DFT results

Within rev-vdW-DF2//r²SCAN+rVV10, the etch step (*Ge)2SiCl2 + HCl(g) → (*Ge)SiCl3 + *GeH (HCl breaking the Si-Ge back bond; once the site has reacted with 1 Cl2; Ge in place of three of the site's Si neighbours) on Si(100)-(2×1) passivated with one Cl per dimer atom (two per dimer) (1.18 nm² cell) (remark: r2SCAN+rVV10 missed its lab check on barriers; a lower path may exist; includes the strain of a crowded layer) is found to have an activation energy from the adsorbed state of 1.65 eV, a TS energy relative to separated reactants of 1.50 eV, a barrier height for the reverse reaction of 1.56 eV and an overall barrier (largest rise from any state to a later one) of 1.65 eV.
The etch step ClF3(g) → ClF2 (near the surface, with no covalent bond to it) + F (on 1 B), where the ClF2 is held as an anion (ClF3 breaking its Cl-F bond) on monolayer h-BN (1.35 nm² cell) was studied in r²SCAN+rVV10 (remark: not checked against measurements; a spin crossing wasn't calculated), where its activation energy from the adsorbed state equals 0.74 eV, its barrier height relative to the separated reactants equals 0.32 eV, its backward barrier equals 0.42 eV and its overall energy barrier (largest rise from any state to a later one) equals 0.74 eV.